Relaxed structures from a DFT study of an N vacancy near the interface of Al2SiO5 on GaN(0001)

They can include metastable forms and reference structures, such as a clean host or a free molecule. Learned potentials proposed many of the starting structures, and made any amorphous part.

A periodic cell (Al30Ga75H4N74O76Si15, charge -2, net moment 1 μB), relaxed in r2SCAN:
274
Lattice="11.4785 0 0 -0.4415 11.47 0 0.5053 -0.5656 23.5528" pbc="T T T"
N 3.597 0.945 0.002
N 0.467 1.674 0.043
N 7.243 8.625 0.037
N 1.004 10.153 0.023
N 2.702 3.99 0.064
N 8.084 5.574 0.068
N 10.289 7.864 0.058
N 9.392 10.883 0.072
Ga 8.468 0.734 0.509
Ga 5.402 1.516 0.47
Ga 7.58 3.754 0.551
Ga 4.514 4.537 0.574
Ga 1.421 5.316 0.63
Ga 9.884 6.023 0.62
Ga 6.703 6.846 0.631
Ga 3.645 7.554 0.554
Ga 5.851 9.85 0.571
Ga 2.827 10.575 0.584
Ga 2.244 2.216 0.663
Ga 10.695 3.016 0.655
Ga 0.593 8.353 0.663
Ga 8.941 9.098 0.734
Ga -0.32 11.391 0.723
N 5.433 1.474 2.432
N 8.49 0.697 2.483
N 7.615 3.764 2.508
N 4.518 4.524 2.537
N 3.621 7.591 2.537
N 5.847 9.897 2.528
N 2.77 10.65 2.53
N 2.285 2.227 2.573
N 10.698 2.994 2.592
N 1.43 5.319 2.573
N 9.837 6.059 2.57
N 6.729 6.832 2.583
N 0.574 8.361 2.591
N 8.951 9.116 2.646
N -0.327 11.387 2.635
Ga 3.667 0.976 3.128
Ga 6.728 0.201 3.17
Ga 8.919 2.48 3.182
Ga 5.846 3.254 3.153
Ga 2.756 4.02 3.188
Ga 11.15 4.781 3.225
Ga 8.056 5.548 3.192
Ga 4.949 6.315 3.184
Ga 1.889 7.083 3.244
Ga 10.286 7.837 3.248
Ga 7.156 8.617 3.23
Ga 4.074 9.378 3.207
Ga 9.374 10.909 3.25
Ga 0.54 1.71 3.254
Ga 1.039 10.141 3.269
N 3.682 1.064 5.025
N 6.739 0.186 5.128
N 8.935 2.466 5.135
N 5.862 3.277 5.103
N 2.748 4.028 5.138
N 8.059 5.547 5.145
N 4.945 6.325 5.136
N 0.552 1.692 5.194
N 11.149 4.763 5.168
N 1.871 7.077 5.182
N 10.279 7.845 5.188
N 7.149 8.618 5.181
N 4.046 9.403 5.164
N 1.055 10.146 5.215
N 9.401 10.893 5.195
Ga 5.425 1.493 5.743
Ga 8.501 0.683 5.806
Ga 2.329 2.238 5.781
Ga 10.703 2.97 5.796
Ga 7.618 3.753 5.77
Ga 4.518 4.534 5.766
Ga 1.437 5.289 5.805
Ga 9.83 6.05 5.793
Ga 6.709 6.816 5.782
Ga 3.635 7.612 5.817
Ga 8.927 9.106 5.82
Ga 5.794 9.883 5.832
Ga 0.149 -0.106 5.878
Ga 0.576 8.368 5.851
Ga 2.819 10.815 5.917
N 5.427 1.472 7.687
N 10.706 2.93 7.747
N 7.611 3.722 7.723
N 4.506 4.503 7.719
N 9.824 6.009 7.736
N 6.695 6.79 7.733
N 8.521 0.644 7.758
N 2.31 2.193 7.75
N 1.432 5.234 7.753
N 3.619 7.53 7.757
N 0.531 8.283 7.79
N 8.898 9.076 7.775
N 5.697 9.852 7.79
N -0.241 11.279 7.849
Ga 3.632 0.747 8.131
Ga 6.703 0.165 8.335
Ga 5.821 3.232 8.346
Ga 8.044 5.521 8.313
Ga 0.552 1.637 8.389
Ga 8.936 2.442 8.372
Ga 2.762 3.965 8.383
Ga 11.15 4.721 8.359
Ga 4.931 6.275 8.403
Ga 1.868 7.015 8.407
Ga 10.252 7.802 8.383
Ga 7.09 8.59 8.374
Ga 9.406 10.831 8.443
Ga 3.798 9.326 8.551
Ga 1.211 9.983 8.583
N 8.063 5.519 10.246
N 6.706 0.194 10.264
N 3.625 0.82 10.264
N 8.943 2.461 10.34
N 5.807 3.228 10.298
N 11.163 4.718 10.32
N 10.302 7.777 10.336
N 7.139 8.541 10.316
N 0.496 1.647 10.365
N 2.74 3.949 10.358
N 4.932 6.218 10.37
N 1.894 7.007 10.359
N 9.302 10.826 10.431
N 4.085 9.234 10.504
N 0.951 10.118 10.652
Ga 2.308 2.119 10.825
Ga 7.587 3.76 10.841
Ga 5.36 1.417 10.87
Ga 9.823 6.001 10.855
Ga 6.706 6.753 10.888
Ga 5.843 9.855 10.911
Ga 8.425 0.684 10.958
Ga 10.701 2.963 10.967
Ga 4.495 4.462 11.028
Ga 1.436 5.243 10.961
Ga 0.578 8.268 11.002
Ga 8.901 8.988 11.021
Ga 11.477 -0.106 11.081
Ga 2.811 10.552 11.146
Ga 3.645 7.468 11.158
H 8.977 8.623 12.509
O 6.05 10.349 12.615
O 2.242 2.035 12.718
O 7.545 3.817 12.697
O 9.781 5.646 12.715
O 6.832 6.4 12.686
O 8.328 1.081 12.838
O 5.417 1.789 12.762
O 0.998 8.095 12.831
O 11.064 0.366 12.936
O 11.098 3.132 12.893
O 4.148 4.148 12.912
O 1.189 5.412 12.878
O 3.584 7.023 12.945
O 3.343 10.496 12.925
Al 7.068 2.241 13.381
Al 0.622 1.756 13.499
Al 11.138 4.805 13.482
Al 8.17 5.41 13.497
Al 3.854 2.236 13.588
Al 2.119 6.659 13.791
Al 9.49 0.203 13.895
O 8.144 10.104 14.046
Si 6.455 10.081 14.107
Si 0.566 8.806 14.226
Al 6.344 7.043 14.283
Si 4.257 4.776 14.434
O 1.344 10.2 14.447
Si 2.874 10.823 14.405
O 10.503 8.875 14.489
O 8.121 7.036 14.625
O 5.942 8.653 14.641
O 3.442 0.925 14.7
Al 8.836 8.632 14.846
O 8.702 4.478 14.899
O 5.54 5.606 14.853
O 7.057 2.399 15.055
O 4.081 3.26 15.127
O 2.927 5.505 15.111
O 1.158 7.54 15.149
O 6.462 -0.279 15.168
O 0.785 1.707 15.18
O 11.173 5.237 15.262
O 9.707 0.768 15.482
O 3.546 10.29 15.867
Si 9.741 4.756 16.021
O 8.642 9.223 16.431
Al 0.084 6.742 16.461
Al 1.043 0.806 16.567
Si 6.642 2.442 16.556
Al 5.602 -0.364 16.657
Al 3.596 2.388 16.714
O 5.28 1.521 16.839
O 10.093 3.361 16.834
O 1.763 3.501 16.934
O 0.74 10.56 16.874
Al 9.474 1.406 17.016
Al 2.77 5.037 16.953
O 9.691 6.11 16.957
O 6.582 3.895 17.202
O 2.661 0.972 17.321
O 1.452 6.16 17.441
Al 2.648 10.643 17.413
O 7.744 1.607 17.504
O 11.151 8.128 17.452
Al 11.709 3.238 17.674
O 3.984 3.874 17.743
O 3.882 6.616 17.681
O 6.708 6.786 17.718
Si 8.143 9.707 17.832
O 6.529 10.136 17.753
O 11.302 1.393 17.873
Si 0.38 9.42 17.988
O 9.351 -0.272 18.238
Al 8.425 6.741 18.227
O 2.018 9.059 18.204
O 4.206 10.817 18.229
Al 2.404 7.32 18.449
Si 5.316 6.902 18.507
Al 5.539 4.081 18.581
O 8.428 8.449 18.828
O 11.311 4.117 19.116
Al 10.736 0.164 19.249
Al 5.444 10.064 19.214
O 11.229 10.208 19.213
O 8.821 5.311 19.265
O 4.967 8.31 19.251
Al 7.542 1.74 19.37
O 9.172 2.544 19.367
O 5.373 5.588 19.532
O 6.204 2.829 19.622
Si 9.761 4.083 19.631
O 7.089 0.097 19.957
O 2.06 6.975 20.057
O 10.681 0.914 20.896
O 5.362 10.024 21.068
O 1.744 -0.364 21.278
O 7.689 2.01 21.311
O 1.421 2.578 21.29
O 10.127 3.797 21.256
O 2.323 4.743 21.293
O 9.389 7.32 21.289
O 6.362 7.509 21.328
O 2.937 9.062 21.343
O 8.05 9.865 21.317
O 4.617 2.651 21.39
O 0.242 8.65 21.439
Si 6.253 2.961 21.501
O 6.715 4.502 21.474
Al 5.679 5.89 21.507
O 0.25 6.021 21.451
Si 2.435 6.368 21.495
O 4.063 6.692 21.482
Al 4.613 8.449 21.537
Si 6.765 10.811 21.467
Al 9.447 2.141 21.563
Al 0.459 4.243 21.576
Al 0.836 1 21.747
Al 7.934 8.153 21.695
Al 3.053 3.225 21.778
Si 1.525 9.602 21.806
Si 10.873 7.324 21.856
H 4.051 0.375 22.534
H 8.55 5.026 22.601
H 9.905 10.238 22.606
N 7.19 -0.325 23.229
N 9.474 1.945 23.437
N 6.325 2.717 23.388
N 2.319 6.543 23.354
N 11.695 4.181 23.505
N 5.482 5.739 23.517
N 4.637 8.751 23.482

A periodic cell (Al30Ga75H4N74O76Si15, charge -1), relaxed in r2SCAN:
274
Lattice="11.4785 0 0 -0.4415 11.47 0 0.5053 -0.5656 23.5528" pbc="T T T"
N 3.605 0.916 0.023
N 7.266 8.592 0.025
N 1.015 10.127 0.034
N 0.486 1.652 0.067
N 2.711 3.951 0.091
N 8.099 5.539 0.075
N 10.306 7.837 0.059
N 9.406 10.864 0.079
Ga 8.48 0.715 0.505
Ga 5.401 1.484 0.502
Ga 3.657 7.516 0.521
Ga 5.878 9.824 0.541
Ga 7.587 3.724 0.562
Ga 4.526 4.503 0.585
Ga 1.435 5.286 0.641
Ga 9.896 6 0.623
Ga 6.717 6.815 0.617
Ga 2.84 10.545 0.586
Ga 2.264 2.178 0.704
Ga 10.706 2.993 0.662
Ga 0.608 8.327 0.665
Ga 8.959 9.071 0.722
Ga -0.305 11.366 0.736
N 8.496 0.679 2.481
N 5.409 1.427 2.478
N 7.611 3.728 2.524
N 4.529 4.474 2.549
N 3.632 7.522 2.497
N 5.895 9.873 2.49
N 2.791 10.595 2.538
N 2.315 2.17 2.625
N 10.707 2.971 2.601
N 1.444 5.281 2.586
N 9.848 6.036 2.577
N 6.745 6.796 2.569
N 0.592 8.334 2.595
N 8.98 9.089 2.634
N -0.311 11.362 2.65
Ga 4.128 9.303 3.115
Ga 6.734 0.176 3.169
Ga 3.661 0.887 3.227
Ga 8.927 2.457 3.187
Ga 5.844 3.203 3.181
Ga 2.768 3.979 3.207
Ga 11.16 4.759 3.23
Ga 8.066 5.515 3.191
Ga 4.968 6.266 3.163
Ga 1.904 7.053 3.237
Ga 7.188 8.58 3.196
Ga 9.378 10.887 3.236
Ga 0.547 1.689 3.268
Ga 10.309 7.815 3.251
Ga 1.057 10.111 3.28
N 4.183 9.254 5.02
N 6.731 0.175 5.125
N 8.931 2.457 5.138
N 5.836 3.191 5.139
N 8.072 5.508 5.146
N 4.978 6.244 5.114
N 7.213 8.569 5.14
N 3.629 0.871 5.182
N 0.541 1.695 5.204
N 2.75 3.971 5.159
N 11.156 4.758 5.169
N 1.885 7.06 5.178
N 10.318 7.836 5.197
N 1.069 10.138 5.231
N 9.389 10.888 5.176
Ga 8.489 0.681 5.802
Ga 5.366 1.412 5.82
Ga 2.321 2.18 5.831
Ga 10.692 2.978 5.801
Ga 7.596 3.721 5.778
Ga 4.519 4.483 5.779
Ga 1.446 5.272 5.806
Ga 9.839 6.047 5.793
Ga 6.728 6.786 5.758
Ga 3.679 7.533 5.761
Ga 8.96 9.097 5.806
Ga 5.877 9.84 5.753
Ga 0.128 -0.095 5.858
Ga 0.608 8.377 5.876
Ga 2.929 10.483 5.938
N 8.445 0.705 7.749
N 10.653 3.017 7.749
N 7.554 3.727 7.731
N 4.489 4.506 7.728
N 9.835 6.084 7.735
N 6.707 6.792 7.704
N 3.658 7.535 7.705
N 5.878 9.86 7.703
N 11.486 -0.042 7.806
N 5.236 1.394 7.77
N 2.243 2.258 7.785
N 1.42 5.322 7.751
N 0.629 8.497 7.832
N 8.941 9.104 7.755
Ga 4.002 9.413 8.157
Ga 6.654 0.197 8.334
Ga 8.046 5.537 8.306
Ga 7.162 8.573 8.347
Ga 0.474 1.734 8.406
Ga 8.9 2.483 8.38
Ga 5.755 3.199 8.368
Ga 2.73 4.029 8.392
Ga 11.141 4.791 8.364
Ga 4.947 6.282 8.387
Ga 1.894 7.119 8.387
Ga 10.321 7.889 8.38
Ga 9.306 10.886 8.434
Ga 3.369 0.781 8.502
Ga 1.071 10.4 8.589
N 8.054 5.562 10.235
N 3.998 9.36 10.244
N 6.673 0.247 10.263
N 8.914 2.504 10.345
N 5.785 3.282 10.316
N 11.144 4.776 10.32
N 4.919 6.281 10.347
N 1.869 7.082 10.323
N 10.287 7.838 10.319
N 7.114 8.579 10.282
N 0.463 1.716 10.384
N 2.713 4.029 10.366
N 9.269 10.875 10.424
N 3.602 0.955 10.485
N 0.916 10.194 10.637
Ga 7.566 3.811 10.847
Ga 5.78 9.894 10.818
Ga 5.371 1.486 10.943
Ga 2.244 2.24 10.92
Ga 9.808 6.064 10.85
Ga 6.694 6.797 10.88
Ga 8.395 0.724 10.963
Ga 10.661 3.029 10.986
Ga 4.472 4.533 11.037
Ga 1.414 5.328 10.953
Ga 0.558 8.344 10.972
Ga 8.869 9.035 11.011
Ga 11.436 -0.039 11.099
Ga 3.62 7.574 11.055
Ga 2.782 10.611 11.137
H 8.957 8.644 12.488
O 6.008 10.264 12.556
O 7.55 3.853 12.702
O 9.773 5.709 12.707
O 6.819 6.427 12.671
O 8.298 1.095 12.838
O 5.434 1.834 12.816
O 2.179 2.152 12.789
O 3.561 7.109 12.848
O 0.962 8.14 12.795
O 11.033 0.413 12.944
O 11.051 3.187 12.906
O 4.142 4.18 12.91
O 1.179 5.463 12.863
O 3.323 10.384 12.899
Al 7.081 2.287 13.411
Al 0.566 1.815 13.541
Al 11.125 4.866 13.482
Al 8.169 5.451 13.499
Al 3.835 2.256 13.598
Al 2.133 6.712 13.75
Al 9.454 0.208 13.898
O 8.103 10.11 14.025
Si 6.412 10.076 14.065
Si 0.537 8.83 14.2
Al 6.324 7.06 14.271
Si 4.255 4.782 14.438
O 1.31 10.226 14.43
Si 2.862 10.792 14.37
O 10.475 8.896 14.469
O 3.434 0.893 14.624
O 8.1 7.056 14.618
O 5.911 8.661 14.647
O 5.544 5.609 14.842
Al 8.812 8.651 14.842
O 8.728 4.505 14.88
O 6.418 -0.266 15.109
O 7.106 2.417 15.085
O 4.061 3.268 15.134
O 2.938 5.548 15.089
O 1.15 7.566 15.114
O 0.745 1.748 15.218
O 11.182 5.262 15.267
O 9.689 0.761 15.483
O 3.53 10.281 15.843
Si 9.748 4.77 16.023
Al 0.097 6.762 16.444
O 8.645 9.241 16.427
Al 5.595 -0.361 16.624
Al 1.044 0.805 16.567
Si 6.653 2.448 16.573
Al 3.592 2.423 16.747
O 5.281 1.534 16.826
O 10.096 3.372 16.834
O 1.788 3.523 16.944
O 0.749 10.562 16.876
Al 9.477 1.402 17.019
Al 2.787 5.069 16.95
O 9.688 6.121 16.96
O 6.598 3.9 17.223
O 2.67 0.98 17.295
O 1.464 6.186 17.426
O 11.153 8.14 17.442
Al 2.649 10.642 17.393
O 7.75 1.606 17.521
Al 0.242 3.243 17.659
O 3.894 6.624 17.688
O 6.714 6.785 17.733
O 6.53 10.142 17.739
O 4.002 3.9 17.754
Si 8.144 9.713 17.831
O 11.305 1.395 17.876
Si 0.385 9.423 17.991
O 9.356 -0.268 18.245
Al 8.434 6.74 18.232
O 2.022 9.063 18.211
O 4.209 10.815 18.206
Si 5.324 6.903 18.52
Al 2.413 7.329 18.453
Al 5.556 4.081 18.599
O 8.431 8.454 18.827
O 11.322 4.103 19.117
Al 5.446 10.072 19.205
O 11.239 10.212 19.218
Al 10.744 0.167 19.252
O 8.834 5.306 19.271
O 4.971 8.311 19.272
Al 7.547 1.728 19.378
O 9.176 2.536 19.399
O 5.383 5.588 19.548
O 6.203 2.812 19.636
Si 9.775 4.078 19.637
O 7.098 0.08 19.959
O 2.08 6.95 20.056
O 10.691 0.902 20.91
O 5.365 10.02 21.072
O 1.755 -0.38 21.298
O 7.691 1.98 21.327
O 1.429 2.556 21.312
O 10.144 3.793 21.266
O 2.346 4.713 21.308
O 9.412 7.297 21.285
O 6.374 7.488 21.33
O 2.946 9.043 21.349
O 8.057 9.85 21.33
O 4.625 2.607 21.417
O 0.255 8.633 21.443
Si 6.258 2.929 21.514
O 6.72 4.471 21.487
Al 5.689 5.867 21.503
O 0.287 6.003 21.462
Si 2.441 6.341 21.497
O 4.07 6.674 21.499
Al 4.625 8.432 21.519
Si 6.771 10.796 21.47
Al 9.454 2.134 21.556
Al 0.476 4.22 21.584
Al 7.952 8.131 21.68
Al 0.843 0.98 21.767
Al 3.064 3.192 21.801
Si 1.537 9.583 21.814
Si 10.893 7.302 21.856
H 4.06 0.358 22.556
H 8.571 4.982 22.608
H 9.923 10.224 22.613
N 7.199 -0.344 23.24
N 9.485 1.926 23.44
N 6.335 2.68 23.412
N 2.328 6.511 23.363
N 11.708 4.158 23.518
N 5.497 5.699 23.514
N 4.653 8.726 23.481

A periodic cell (Al30Ga75H4N74O76Si15, net moment 1 μB), relaxed in r2SCAN:
274
Lattice="11.4785 0 0 -0.4415 11.47 0 0.5053 -0.5656 23.5528" pbc="T T T"
N 3.598 0.924 0.026
N 7.254 8.602 0.034
N 1.007 10.134 0.038
N 0.478 1.661 0.065
N 2.705 3.962 0.088
N 8.089 5.55 0.077
N 10.297 7.845 0.063
N 9.396 10.871 0.08
Ga 8.472 0.724 0.498
Ga 5.396 1.493 0.494
Ga 3.649 7.527 0.525
Ga 5.867 9.832 0.547
Ga 7.581 3.733 0.553
Ga 4.519 4.513 0.581
Ga 1.428 5.294 0.634
Ga 9.888 6.006 0.616
Ga 6.708 6.824 0.619
Ga 2.832 10.553 0.581
Ga 2.254 2.19 0.692
Ga 10.697 3.002 0.652
Ga 0.599 8.333 0.66
Ga 8.95 9.079 0.721
Ga -0.316 11.376 0.725
N 8.487 0.686 2.481
N 5.408 1.44 2.476
N 7.607 3.738 2.52
N 3.626 7.544 2.516
N 5.875 9.88 2.509
N 2.778 10.61 2.545
N 2.304 2.185 2.618
N 10.7 2.978 2.598
N 4.521 4.489 2.553
N 1.437 5.291 2.586
N 9.84 6.042 2.575
N 6.736 6.806 2.577
N 0.58 8.338 2.596
N 8.967 9.097 2.638
N -0.324 11.372 2.645
Ga 4.109 9.322 3.131
Ga 6.729 0.185 3.165
Ga 3.657 0.913 3.193
Ga 8.92 2.466 3.177
Ga 5.842 3.22 3.168
Ga 2.76 3.992 3.197
Ga 11.153 4.766 3.22
Ga 8.059 5.523 3.184
Ga 4.959 6.28 3.164
Ga 1.896 7.06 3.234
Ga 10.295 7.818 3.241
Ga 7.175 8.589 3.198
Ga 9.367 10.895 3.228
Ga 0.538 1.698 3.255
Ga 1.035 10.116 3.252
N 6.729 0.181 5.128
N 8.929 2.463 5.134
N 5.836 3.214 5.132
N 8.062 5.52 5.144
N 4.962 6.271 5.124
N 4.134 9.303 5.076
N 3.635 0.912 5.158
N 0.54 1.697 5.199
N 2.747 3.981 5.157
N 11.151 4.762 5.166
N 1.877 7.064 5.182
N 10.299 7.838 5.192
N 7.187 8.584 5.151
N 1.041 10.136 5.216
N 9.383 10.891 5.175
Ga 11.593 -0.088 5.842
Ga 8.491 0.689 5.794
Ga 5.385 1.439 5.793
Ga 2.314 2.197 5.812
Ga 10.69 2.98 5.792
Ga 7.599 3.732 5.77
Ga 4.515 4.499 5.771
Ga 1.439 5.272 5.799
Ga 9.831 6.045 5.784
Ga 6.719 6.795 5.76
Ga 3.661 7.552 5.774
Ga 8.945 9.1 5.799
Ga 5.859 9.857 5.765
Ga 2.858 10.567 5.832
Ga 0.586 8.362 5.854
N 8.474 0.696 7.745
N 5.294 1.416 7.746
N 10.676 2.995 7.742
N 7.572 3.726 7.725
N 4.49 4.513 7.724
N 1.43 5.291 7.748
N 9.834 6.064 7.729
N 6.7 6.796 7.71
N 3.641 7.571 7.723
N 5.84 9.87 7.721
N 11.535 -0.074 7.803
N 2.279 2.2 7.78
N 0.608 8.441 7.814
N 8.931 9.101 7.753
Ga 6.689 0.203 8.338
Ga 8.046 5.535 8.306
Ga 4.047 9.369 8.323
Ga 3.508 0.809 8.442
Ga 0.494 1.712 8.403
Ga 8.917 2.48 8.378
Ga 5.781 3.223 8.364
Ga 2.743 4.003 8.393
Ga 11.145 4.774 8.363
Ga 4.942 6.284 8.395
Ga 1.886 7.082 8.395
Ga 10.295 7.859 8.376
Ga 7.156 8.573 8.356
Ga 9.327 10.875 8.435
Ga 1.03 10.265 8.559
N 8.058 5.553 10.233
N 6.691 0.236 10.261
N 8.928 2.495 10.34
N 5.793 3.27 10.309
N 11.152 4.762 10.314
N 1.878 7.062 10.326
N 10.293 7.822 10.313
N 7.123 8.572 10.291
N 4.028 9.33 10.31
N 3.614 0.914 10.421
N 0.477 1.698 10.37
N 2.724 4.007 10.362
N 4.923 6.268 10.351
N 9.285 10.863 10.417
N 0.941 10.175 10.585
Ga 7.577 3.8 10.85
Ga 5.383 1.472 10.936
Ga 2.261 2.212 10.898
Ga 9.814 6.047 10.854
Ga 6.701 6.785 10.887
Ga 5.815 9.891 10.86
Ga 8.414 0.719 10.966
Ga 10.676 3.015 10.986
Ga 4.482 4.516 11.045
Ga 1.42 5.305 10.962
Ga 0.563 8.32 10.972
Ga 8.884 9.023 11.012
Ga 11.452 -0.052 11.086
Ga 3.623 7.54 11.089
Ga 2.791 10.594 11.146
H 8.976 8.642 12.488
O 6.006 10.313 12.58
O 7.553 3.841 12.7
O 9.778 5.689 12.703
O 6.824 6.416 12.674
O 8.317 1.09 12.836
O 5.436 1.822 12.799
O 2.205 2.109 12.76
O 0.962 8.148 12.784
O 11.054 0.393 12.928
O 11.075 3.17 12.894
O 4.144 4.169 12.912
O 1.179 5.453 12.864
O 3.561 7.09 12.871
O 3.318 10.384 12.898
Al 7.088 2.273 13.41
Al 0.589 1.794 13.53
Al 11.127 4.846 13.491
Al 8.175 5.439 13.505
Al 3.845 2.244 13.603
Al 2.136 6.685 13.774
Al 9.473 0.195 13.896
O 8.115 10.101 14.02
Si 6.426 10.079 14.082
Si 0.538 8.823 14.198
Al 6.332 7.05 14.279
Si 4.261 4.771 14.444
O 1.315 10.216 14.431
Si 2.865 10.784 14.378
O 10.476 8.891 14.463
O 3.447 0.884 14.626
O 8.107 7.043 14.619
O 5.918 8.656 14.631
O 5.55 5.599 14.842
Al 8.818 8.641 14.85
O 8.746 4.487 14.876
O 6.439 -0.27 15.132
O 7.098 2.414 15.081
O 4.065 3.257 15.134
O 2.941 5.533 15.096
O 1.147 7.554 15.105
O 0.77 1.742 15.204
O 11.188 5.253 15.269
O 9.707 0.763 15.475
O 3.537 10.275 15.846
Si 9.755 4.763 16.029
Al 0.092 6.759 16.447
O 8.634 9.239 16.426
Al 5.602 -0.361 16.639
Al 1.053 0.819 16.573
Si 6.661 2.45 16.575
O 5.291 1.535 16.836
Al 3.606 2.421 16.758
O 10.101 3.372 16.85
O 0.751 10.574 16.875
Al 9.485 1.39 17.017
O 1.783 3.521 16.964
Al 2.783 5.065 16.963
O 9.689 6.119 16.957
O 6.606 3.904 17.221
O 2.679 0.983 17.298
O 1.461 6.188 17.429
O 11.15 8.15 17.424
Al 2.65 10.643 17.396
O 7.762 1.612 17.522
Al 0.24 3.248 17.689
O 3.891 6.626 17.691
O 6.709 6.792 17.73
O 6.528 10.143 17.747
O 4.008 3.904 17.752
Si 8.142 9.713 17.834
O 11.307 1.398 17.881
Si 0.383 9.429 17.983
O 9.36 -0.268 18.238
Al 8.429 6.745 18.231
O 2.02 9.066 18.205
O 4.208 10.817 18.212
Si 5.321 6.91 18.522
Al 2.41 7.335 18.453
Al 5.563 4.091 18.597
O 8.432 8.456 18.83
O 11.318 4.11 19.145
Al 5.443 10.076 19.212
O 11.239 10.208 19.217
Al 10.745 0.163 19.255
O 8.826 5.314 19.272
O 4.968 8.315 19.279
Al 7.542 1.73 19.38
O 9.168 2.544 19.426
O 5.384 5.594 19.55
O 6.201 2.82 19.636
Si 9.764 4.09 19.652
O 7.096 0.082 19.959
O 2.075 6.962 20.057
O 10.685 0.905 20.909
O 5.359 10.027 21.079
O 1.751 -0.372 21.301
O 7.676 1.976 21.336
O 1.422 2.564 21.31
O 10.129 3.809 21.281
O 2.338 4.722 21.308
O 9.402 7.3 21.293
O 6.367 7.495 21.338
O 8.053 9.858 21.338
O 4.618 2.609 21.417
O 0.245 8.643 21.449
O 2.94 9.048 21.358
Al 9.443 2.142 21.545
Si 6.25 2.933 21.511
O 6.71 4.476 21.494
Al 5.682 5.873 21.501
O 0.288 6.017 21.468
Si 2.432 6.349 21.497
O 4.063 6.679 21.504
Al 4.62 8.437 21.518
Si 6.766 10.804 21.472
Al 0.468 4.228 21.574
Al 7.944 8.138 21.684
Al 0.836 0.988 21.761
Al 3.058 3.2 21.795
Si 1.53 9.591 21.814
Si 10.885 7.312 21.857
H 4.054 0.364 22.558
H 8.56 4.996 22.609
H 9.91 10.228 22.613
N 7.192 -0.34 23.247
N 9.477 1.933 23.436
N 6.327 2.69 23.416
N 2.323 6.52 23.369
N 11.702 4.167 23.516
N 5.489 5.71 23.524
N 4.645 8.734 23.488
